First-principles data

bilayer of boron phosphide on WSSe (S-W-Se from the bottom) midway between AbA Bc and AbA Ca stacking, stacking order: bottom → top, anions: uppercase, in-plane lattices: strained to match | r²SCAN+rVV10 (remark: not checked against measurements) | energy relative to AbA Bc stacking 26.47 meV per unit cell | interlayer spacing between the facing atomic planes 3.648 Å | electrostatic potential step (vacuum above minus below) 796.2 mV